First-principles data

Formula & Space group & Theory & Remark & Enthalpy of formation [eV atom⁻¹] \\
\hline
Y$_{2}$CN$_{2}$O$_{2}$ & P$\bar{3}$m1, trigonal & DFT-PBEsol & - & -2.25 \\
Ce3SnS8 & Pm-3m & DFT (LDA) & doubtful: it includes the strain energy of another functional's geometry & -1.40 \\
Ca$_{5}$Mg$_{3}$C$_{16}$ & Fmmm, orthorhombic & vdW-DF & doubtful: it includes the strain energy of another functional's geometry & -0.09 \\
PbSi$_{2}$Ge$_{2}$O$_{9}$ & Ama2, orthorhombic & MACE-MPA-0 (machine-learned potential) & - & -2.18 \\
LaPtSi$_{2}$ & Cmcm, orthorhombic & BLYP & doubtful: it includes the strain energy of another functional's geometry & -0.86 \\
Bi$_{2}$STeCl$_{2}$ & P3m1, trigonal & HSE06+D3(BJ) & - & -0.67 \\
TaPtSe$_{3}$Te & Cm, monoclinic & HSE06+D3(BJ) & - & -0.52 \\
Cu$_{3}$AgHg$_{2}$Si$_{2}$S$_{8}$ & P1, triclinic & optPBE-vdW & doubtful: it includes the strain energy of another functional's geometry & -0.44 \\